First-principles data

r²SCAN+rVV10 gives LaMnSiF (#129) a net magnetic moment μ of 0.00 μB/atom.